1. Zn4NiMnGa2 [P4/mmm, tetragonal]: r²SCAN (remark: not the ground state) ΔHf 0.03 eV per atom
2. Ag5HF4 [R-3m, rhombohedral]: vdW-DF (remark: doubtful: it includes the strain energy of another functional's geometry) ΔHf -0.91 eV per atom
3. C4H15B11Br6Si [P-1, triclinic]: PET-MAD-S 1.6+D3(BJ) (machine-learned potential) ΔHf -0.35 eV per atom
4. CeCu2Al3 [P6/mmm, hexagonal]: HSE (remark: doubtful: it includes the strain energy of another functional's geometry) ΔHf -0.58 eV per atom